Computed values

| compound | case | method | remark | result |
|---|---|---|---|---|
| interstitial H near the interface of SiO2 on Si0.75Ge0.25(110) strained to Si | 8.5 Å into the Si0.75Ge0.25 from interface 2, bonded to 2 Si at charge +1, bonded to 1 Si at charge -1 | r²SCAN | one site in one model; a metastable level in HSE06; the same calculation in HSE06 missed its lab check | Et − Ev (+1/0), Si₀.₇₅Ge₀.₂₅ 0.46 eV; Et − Ev (0/-1), Si₀.₇₅Ge₀.₂₅ 0.08 eV |
| O vacancy near the HfO₂/SiO₂/Si₀.₇₅Ge₀.₂₅(001) interface (Si₀.₇₅Ge₀.₂₅ strained to Si) | 0.1 Å into the amorphous SiO2 from interface 1, the upper (001) face of Si0.75Ge0.25 against SiO2, at a site bonded to 2 Si | HSE | one site in one model; one charge is only metastable; this method missed its lab check | Et − Ev (0/-2), Si₀.₇₅Ge₀.₂₅ 2.02 eV; thermodynamic transition level (0/-2), energy below the conduction band edge of Si₀.₇₅Ge₀.₂₅ -1.10 eV; trap energy ET − EV for the 0/-2 transition, with respect to the a-SiO₂ valence band 6.23 eV; separation between the amorphous SiO₂ conduction-band edge and the 0/-2 trap level, EC − Et 1.25 eV; trap energy ET − EV for the 0/-2 transition, with respect to the a-HfO₂ valence band 5.47 eV; separation between the amorphous HfO₂ conduction-band edge and the 0/-2 trap level, EC − Et 0.09 eV |